## amorphous InGaZnO4 cooled from the melt at 270 K/ps, O atom (bonded to 1 In and 3 Zn; 2.47 Å from the defect) at interstitial H (charge -1; as H on metal; nearest metals Ga at 1.7 Å, Zn at 1.8 Å, Zn at 2.6 Å, In at 3.0 Å and Ga at 3.1 Å)
LAK on r2SCAN geometries results
remark: such values missed their lab check; a learned potential made the glass; usually not the lowest form at this charge
quadrupole coupling C_Q of ¹⁷O: -2.19 MHz